Calculated properties

HSE06 hybrid DFT run on Fe2PdNi (I4/mmm), (100) surface, 3.6 Å film finished: net spin moment = 1.92 μB per atom